Task: estimate the DFT-LDA result for S₂Se₂SnZr (space group No. 5) (1:1 superlattice) (remark: doubtful: it includes the strain energy of another functional's geometry).
Answer: ΔHf -0.67 eV/atom

Q: What does DFT (PBE) give for GeO₄Si (space group No. 31)?
A: The me* is 0.38 m0.